DFT results

Within HSE06 ΔSCF on r²SCAN+rVV10 geometries, a surface O atom (bonded to H and Hf, and to Ga of the adsorbate; donating an H bond to O; level with the adsorbate-free surface's top heavy atom) beside intact adsorbed GaCl3 on HfO2(-111) (monoclinic, hydroxylated, 2.3 terminal OH nm⁻² + 2.3 bridging OH nm⁻²) (surface concentration Γ = 0.76 nm⁻²) (remark: its lab check passed, but had no case like this) is found to have an O 1s core-level binding energy (CLBE, from the surface's pre-adsorption vacuum level, aligned to one measured peak) of 537.10 eV and a ΔE_B(O 1s) relative to the substrate line of 1.91 eV.

A surface O atom (bonded to 3 Zr, and to Si of the adsorbate; 0.5 Å below the adsorbate-free surface's top heavy atom) beside intact adsorbed SiH2(NHtBu)2 on bare monoclinic ZrO2(-111) (coverage 0.75 per nm²) was studied in HSE06 ΔSCF on r²SCAN+rVV10 geometries (remark: its lab check passed, but had no case like this), where its O 1s core-level binding energy (CLBE, from the surface's pre-adsorption vacuum level, aligned to one measured peak) equals 535.98 eV and its ΔE_B(O 1s) relative to the substrate line equals 0.80 eV.

A surface O atom (bonded to Si, and to Zr of the adsorbate; level with the adsorbate-free surface's top heavy atom; one of 2 alike) beside the adsorbed product of the step O-H* + O-ZrCl3* → (O)2ZrCl2* + HCl (earlier: ZrCl4 binds at O-H and loses Cl as HCl) on silanol-terminated SiO2 (α-cristobalite, (101) face) with 4.9 single ≡Si–OH sites per nm² (surface concentration Γ = 0.61 nm⁻²) was studied in r²SCAN ΔSCF on r²SCAN+rVV10 geometries (remark: its lab check passed, but had no case like this; the product may have lower forms), where its O 1s core-level binding energy (CLBE, from the surface's pre-adsorption vacuum level, aligned to one measured peak) equals 537.43 eV, its ΔE_B(O 1s) relative to the substrate line equals -0.54 eV, its O 1s core-level shift excluding final-state screening, relative to the same line of the substrate equals 0.13 eV and its O 1s core-level shift from the substrate line (final-state part only) equals -0.67 eV.

Within PBEsol ΔSCF on r²SCAN+rVV10 geometries, a surface O atom (bonded to H and Zn, and to Sn of the adsorbate; donating an H bond to O; 0.6 Å above the adsorbate-free surface's top heavy atom) beside the adsorbed product of the step O-H* + SnMe(NMe2)3 → O-SnMe(NMe2)2* + HNMe2 on hydroxylated wurtzite ZnO(0001), with 5.6 bridging OH per nm² (coverage 0.92 per nm²) (remark: its lab check passed, but had no case like this; the slab has an unscreened polarization field; the slab's own field lowers the top's lines by roughly 0.2 eV against the substrate's; the product may have lower forms) is found to have an O 1s core-level binding energy (CLBE, from the surface's pre-adsorption vacuum level, aligned to one measured peak) of 534.44 eV and a ΔE_B(O 1s) relative to the substrate line of 0.92 eV.

A surface O atom (bonded to H and Ir, and to Si of the adsorbate; 1.1 Å above the adsorbate-free surface's top heavy atom) beside reacted SiH2(NMe2)2 (split into C4H12N2Si (on Ir and O), H (on O) and H (on Ir)) on Ir(111)-(2×2) with 0.25 ML of O in fcc sites (surface concentration Γ = 0.98 nm⁻²) was studied in RPBE ΔSCF on r²SCAN+rVV10 geometries (remark: its lab check passed, but had no case like this; other products may be lower), where its O 1s core-level binding energy (CLBE, Fermi-level reference, aligned to one measured peak) equals 531.93 eV.

Within HSE06 ΔSCF on r²SCAN+rVV10 geometries, a surface O atom (bonded to H and Al, and to Al of the adsorbate; 0.5 Å below the adsorbate-free surface's top heavy atom) beside the adsorbed product of the step O-H* + AlMe3 → O-AlMe2* + CH4 on amorphous Al2O3 with 7.2 OH groups/nm² (surface concentration Γ = 0.90 nm⁻²) (remark: its lab check passed, but had no case like this; one small patch, and a learned potential made the glass; the surface is metastable, as it has a lower form; the product may have lower forms) is found to have an O 1s core-level binding energy (CLBE, from the surface's pre-adsorption vacuum level, aligned to one measured peak) of 538.13 eV and a ΔE_B(O 1s) relative to the substrate line of 2.14 eV.

A surface O atom (bonded to Ti, and to Al of the adsorbate; 0.2 Å below the adsorbate-free surface's top heavy atom) beside the adsorbed product of the step O-H* + AlCl3 → O-AlCl2* + HCl on hydroxylated (001) surface of anatase TiO2 with 4.7 terminal OH groups per nm² (surface concentration Γ = 0.78 nm⁻²) was studied in r²SCAN ΔSCF on r²SCAN+rVV10 geometries (remark: its lab check passed, but had no case like this; the real surface's full reconstruction is left out; the product may have lower forms), where its O 1s core-level binding energy (CLBE, from the surface's pre-adsorption vacuum level, aligned to one measured peak) equals 535.66 eV, its ΔE_B(O 1s) relative to the substrate line equals 0.01 eV, its O 1s core-level shift excluding final-state screening, relative to the same line of the substrate equals -0.68 eV and its O 1s core-level shift from the substrate line (final-state part only) equals 0.69 eV.

Within PBEsol ΔSCF on r²SCAN geometries, an O atom (bonded to 1 Ta at 1.86 Å and 1 Al at 1.91 Å with an angle of 109°; bonded to the added Ta; 4.1 Å into the amorphous Al2O3 from the electrode's outer plane) at Ta on Al's site (2.4 Å into the amorphous Al2O3 from the electrode's outer plane) in a stack of amorphous Al2O3 film with TaN(001) top and bottom electrodes and 4.8 × 10¹⁴ cm⁻² of extra oxygen (remark: atoms' shifts narrowly missed their lab check; one small model of the interface; the stack has a lower, rebuilt form; the oxide's binding energies are probably too high) is found to have an O 1s XPS peak position in binding energy (E_F = 0, calibrated to one measured peak) of 531.12 eV.

An O atom (bonded to 2 O) of intact adsorbed O3 on pristine β-Si3N4(10-10) (surface concentration Γ = 0.76 nm⁻²) was studied in r²SCAN ΔSCF on r²SCAN+rVV10 geometries (remark: its lab check passed, but had no case like this; a bond of the surface opens; less sure, as electrons probably drifted into a level that the hole pulls down), where its O 1s core-level binding energy (CLBE, from the surface's pre-adsorption vacuum level, aligned to one measured peak) equals 540.24 eV.

Within r²SCAN ΔSCF on r²SCAN+rVV10 geometries, a surface O atom (bonded to H and 2 La, and to Hf of the adsorbate; level with the adsorbate-free surface's top heavy atom) beside the adsorbed product of the step O-Hf(NMe2)3* + H2O → O-Hf(NMe2)2(OH)* + HNMe2 (earlier: Hf(NMe2)4 binds at O-H and loses NMe2 as HNMe2) on (0001) face of hexagonal-phase La2O3 after hydroxylation, with OH at an areal density of 10.0 nm⁻² (surface concentration Γ = 0.83 nm⁻²) (remark: its lab check passed, but had no case like this; one of several forms of this termination; the surface is metastable, as it has a lower form; the product may have lower forms; a little less sure, as it converged slowly) is found to have an O 1s core-level binding energy (CLBE, from the surface's pre-adsorption vacuum level, aligned to one measured peak) of 534.82 eV.

Within r²SCAN ΔSCF on r²SCAN+rVV10 geometries, an O atom (bonded to C, and to Si of the surface) of intact adsorbed Cr(CO)6 on bare (010) surface of NiSi (space group Pnma, b < a and b < c) (surface concentration Γ = 0.89 nm⁻²) (remark: its lab check passed, but had no case like this; the thin slab distorts; the surface is metastable, as it has a lower form; at best metastable, as a reacted form is lower) is found to have an O 1s core-level binding energy (CLBE, Fermi-level reference, aligned to one measured peak) of 531.31 eV.

An O atom (bonded to 3 Hf at 2.07 to 2.45 Å and 1 Ti at 2.10 Å; 3.3 Å from the defect's centre; 2.0 Å into the amorphous HfO2 from the electrode's outer plane) at interstitial H (4.0 Å into the amorphous HfO2 from the electrode's outer plane) in a stack of a-HfO2/a-SiO2 MIM structure (TiN(001) electrodes, added O dose of 1.7 × 10¹⁴ atoms/cm²) was studied in PBEsol ΔSCF on r²SCAN geometries (remark: atoms' shifts narrowly missed their lab check; one small model of the interface; the stack has a lower, rebuilt form; includes a wider rearrangement of the stack; the oxide's binding energies are probably too high), where its O 1s XPS peak position in binding energy (E_F = 0, calibrated to one measured peak) equals 531.07 eV.

Within PBEsol ΔSCF on r²SCAN+rVV10 geometries, a surface O atom (bonded to Ta, and to Al of the adsorbate; 0.2 Å below the adsorbate-free surface's top heavy atom) beside the adsorbed product of the step O-H* + O-AlMeCl* → (O)2AlCl* + CH4 (earlier: AlMe2Cl monomer binds at O-H and loses Me as CH4) on amorphous Ta2O5 with 4.7 OH groups/nm² (surface concentration Γ = 0.79 nm⁻²) (remark: its lab check passed, but had no case like this; one small patch, and a learned potential made the glass; the surface is metastable, as it has a lower form; the product may have lower forms) is found to have an O 1s core-level binding energy (CLBE, from the surface's pre-adsorption vacuum level, aligned to one measured peak) of 535.10 eV and a ΔE_B(O 1s) relative to the substrate line of -0.24 eV.

Within HSE06 ΔSCF on r²SCAN+rVV10 geometries, an O atom (in NO; bonded to N) of reacted NO (inserted into a surface Si-Si bond) on hydrogen-passivated Si(100)-2×1 surface with a single H on every dimer atom (surface concentration Γ = 0.85 nm⁻²) (remark: its lab check passed, but had no case like this; other products may be lower; less sure, as electrons probably drifted into a level that the hole pulls down; about the mean of a spin-split line) is found to have an O 1s core-level binding energy (CLBE, from the surface's pre-adsorption vacuum level, aligned to one measured peak) of 534.96 eV.

A surface O atom (bonded to 2 Zn, and to B of the adsorbate; 0.1 Å below the adsorbate-free surface's top heavy atom) beside the adsorbed product of the step O-H* + O-BCl2* → (O)2BCl* + HCl (earlier: BCl3 binds at O-H and loses Cl as HCl) on amorphous InGaZnO4 with 6.9 OH groups/nm² (surface concentration Γ = 0.86 nm⁻²) was studied in HSE06 ΔSCF on r²SCAN+rVV10 geometries (remark: its lab check passed, but had no case like this; one small patch, and a learned potential made the glass; the surface is metastable, as it has a lower form; the product may have lower forms), where its O 1s core-level binding energy (CLBE, from the surface's pre-adsorption vacuum level, aligned to one measured peak) equals 535.85 eV and its ΔE_B(O 1s) relative to the substrate line equals 1.31 eV.

An O atom (in C5H7O2; bonded to C, and to C of the surface) of reacted acetylacetone (enol) (split into C5H7O2 (on C) and H (on C)) on clean diamond(100)-(2×1) surface with symmetric dimers (surface concentration Γ = 0.99 nm⁻²) was studied in HSE06 ΔSCF on r²SCAN+rVV10 geometries (remark: other products may be lower), where its O 1s core-level binding energy (CLBE, from the surface's pre-adsorption vacuum level, aligned to one measured peak) equals 537.92 eV.

A surface O atom (bonded to Y, and to Ti of the adsorbate; 0.7 Å above the adsorbate-free surface's top heavy atom) beside the adsorbed product of the step O-H* + Ti(NMe2)4 → O-Ti(NMe2)3* + HNMe2 on bixbyite (Ia-3) Y2O3 with a hydroxylated (111) face carrying bridging OH at an areal density of 3.1 nm⁻² (surface concentration Γ = 0.52 nm⁻²) was studied in PBEsol ΔSCF on r²SCAN+rVV10 geometries (remark: its lab check passed, but had no case like this; the product may have lower forms), where its O 1s core-level binding energy (CLBE, from the surface's pre-adsorption vacuum level, aligned to one measured peak) equals 534.22 eV and its ΔE_B(O 1s) relative to the substrate line equals 1.07 eV.

An O atom (bonded to C and Hf, and to Cu of the surface; one of 2 alike) of intact adsorbed Hf(OtBu)4 on bare Cu(111) (coverage 0.67 per nm²) was studied in RPBE ΔSCF on r²SCAN+rVV10 geometries (remark: its lab check passed, but had no case like this), where its O 1s core-level binding energy (CLBE, Fermi-level reference, aligned to one measured peak) equals 530.66 eV.

Within LAK ΔSCF on r²SCAN geometries, an O atom (bonded to 2 Si at 1.64 to 1.75 Å and 1 Ti at 2.18 Å; 3.3 Å from the defect's centre; 2.1 Å into the amorphous SiO2 from the electrode's outer plane) at F on O's site (2.0 Å into the amorphous SiO2 from the electrode's outer plane) in a stack of amorphous SiO2 film with TiN(001) top and bottom electrodes and 1.7 × 10¹⁴ cm⁻² of extra oxygen (remark: atoms' shifts narrowly missed their lab check; one small model of the interface; the oxide's binding energies are probably too high) is found to have an O 1s XPS peak position in binding energy (E_F = 0, calibrated to one measured peak) of 532.80 eV.

Within PBEsol ΔSCF on r²SCAN+rVV10 geometries, an O atom (bonded to Mo, and to 3 Mo of the surface) of intact adsorbed MoOCl4 on Mo(110)-(2×1) with 0.5 ML of O in threefold hollow sites (surface concentration Γ = 0.89 nm⁻²) (remark: its lab check passed, but had no case like this; partly dissociated, with a bond stretched by over 18%; at best metastable, as a reacted form is lower) is found to have an O 1s core-level binding energy (CLBE, Fermi-level reference, aligned to one measured peak) of 531.00 eV.

Within r²SCAN ΔSCF, an O atom (bonded to 4 Hf at 2.09 to 2.69 Å; 2.5 Å from the defect's centre; 4.3 Å into the monoclinic HfO2(010) from the electrode's outer plane) at interstitial F (1.9 Å into the monoclinic HfO2(010) from the electrode's outer plane) in a stack of monoclinic HfO2(010) between Pt(111) electrodes (remark: atoms' shifts narrowly missed their lab check; one small model of the interface; the oxide's binding energies are probably too high) is found to have an O 1s XPS peak position in binding energy (E_F = 0, calibrated to one measured peak) of 530.16 eV.

An O atom (bonded to H and S) of intact adsorbed MeSO3H on bare W(110) surface (surface concentration Γ = 0.88 nm⁻²) was studied in RPBE ΔSCF on r²SCAN+rVV10 geometries (remark: its lab check passed, but had no case like this; at best metastable, as a reacted form is lower), where its O 1s core-level binding energy (CLBE, Fermi-level reference, aligned to one measured peak) equals 533.13 eV.